Simulation summary

crystal, case, functional, remark, E(parent bulk) − E(monoclinic P21/c bulk) [meV per cation]
"slab model of the tetragonal Hf0.5Zr0.5O2 (110) surface (P42/nmc, free-standing, 2 cation layers)", "indexed using lattice parameters 3.6, 3.6 and 5.2 Å, Hf planes alternating with Zr planes, 2 exchange(s) of type O → 2 F per 26 Å² on each of the two surfaces", LDA on r2SCAN+rVV10 geometries, not checked against measurements, 84.7
free-standing (001) slab of polar orthorhombic (Pca21) HfO2 with 7 cation layers, "bulk polarization along c, pristine surfaces, named by the polarization of the unrelaxed slab", HSE06 on r2SCAN+rVV10 geometries, not checked against measurements, 72.4
free-standing (101) slab of polar orthorhombic (Pca21) ZrO2 with 8 cation layers, "polar axis ∥ c, double-sided HF adsorption at 3 per 37 Å² per face", PBEsol on r2SCAN+rVV10 geometries, not checked against measurements, 52.3